Crystal & Case & Theory & Remark & Result \\
\hline
Co on the Cu site at the (112)[1-10] symmetric tilt grain boundary in θ-CuAl2 & solute replacing Cu at 0.6 Å from the GB plane, coverage of 1 atom per 0.83 nm² & r2SCAN & not checked against measurements; the solute relaxes over 1 Å off that site & energy of the segregated solute minus that of the solute on a substitutional site in bulk CuAl2 0.10 eV \\
Cl substituting for Cu at the metastable form of the coincidence interface of Al-terminated θ-CuAl2(001) with N-terminated WC-type TaN(0001) & 1 solute per 1.08 nm², 3:15 surface unit cell match, twist angle 15°, TaN strain 0.1% and -3.7% & PBEsol & not checked against measurements; an idealized interface, with no sites tried inside the TaN; the clean interface may be only metastable; a lower structure may exist; the solute relaxes over 1 Å off that site & solute binding energy at the most stable site relative to a substitutional site in bulk CuAl2, negative if bound -2.72 eV \\